DFT results

Q: What does r²SCAN+rVV10 with HSE06 band edges give for CaSnO3 (100) [Pnma] on a GdScO3 (100) [Pnma] substrate (remark: 4f levels left out)?
A: The valence offset (film less substrate) is -0.572 eV and the conduction offset (film less substrate) is -2.65 eV.

Q: What does r²SCAN+rVV10 with HSE06 band edges give for GaN (11-20) [P63mc] on a 4H SiC (11-20) substrate, fit 2?
A: The valence offset (film less substrate) is -1.01 eV and the conduction offset (film less substrate) is -0.953 eV.

Q: What does r²SCAN+rVV10 with HSE06 band edges give for YNbO4 (010) [C2/c] on a LaNbO4 (22-1) [C2/c] substrate?
A: The valence offset (film less substrate) is -0.694 eV and the conduction offset (film less substrate) is -0.772 eV.

Task: estimate the r²SCAN+rVV10 with HSE06 band edges result for NaCl (100) [Fm-3m] on a MgAs4 (100) [P41212] substrate, fit 3.
Answer: valence offset (film less substrate) -2.95 eV and conduction offset (film less substrate) 2.33 eV

Q: What does r²SCAN+rVV10 with HSE06 band edges give for SiO2 (101) [P41212] on a CuBS2 (103) [I-42d] substrate, fit 2?
A: The valence offset (film less substrate) is -3.91 eV and the conduction offset (film less substrate) is 0.908 eV.

Task: estimate the r²SCAN+rVV10 with HSE06 band edges result for TiO2 (112) [I41/amd] on a Ga2AsP (112) [P-4m2] [zincblende (110)] substrate, fit 2.
Answer: valence offset (film less substrate) -3.33 eV and conduction offset (film less substrate) -1.49 eV

Task: estimate the r²SCAN+rVV10 with HSE06 band edges result for Ia-3 Lu2O3(110) on F-43m ZnSe(110).
Answer: valence offset (film less substrate) -1.38 eV and conduction offset (film less substrate) 1.99 eV

Q: What does r²SCAN+rVV10 with HSE06 band edges give for Fd-3m C(110) on R-3m CdCN2(01-12), fit 2?
A: The valence offset (film less substrate) is 0.751 eV and the conduction offset (film less substrate) is 2.46 eV.

Q: What does r²SCAN+rVV10 with HSE06 band edges give for HfO2 (111) [Fm-3m] on a Pd3P2S8 (0001) [P-3m1] substrate?
A: The valence offset (film less substrate) is -1.10 eV and the conduction offset (film less substrate) is 1.80 eV.

Task: estimate the r²SCAN+rVV10 with HSE06 band edges result for Fm-3m LiF(100) on Fm-3m SrSe(100).
Answer: valence offset (film less substrate) -5.04 eV and conduction offset (film less substrate) 3.87 eV

Task: estimate the r²SCAN+rVV10 with HSE06 band edges result for V2O5 (001) [P21/m] on a MgCl2 (0001) [P-3m1] substrate.
Answer: valence offset (film less substrate) -0.852 eV and conduction offset (film less substrate) -5.02 eV

Q: What does r²SCAN+rVV10 with HSE06 band edges give for CdTe (110) [F-43m] on a KErTe2 (10-14) [R-3m] substrate (remark: 4f levels left out)?
A: The valence offset (film less substrate) is -0.435 eV and the conduction offset (film less substrate) is -0.790 eV.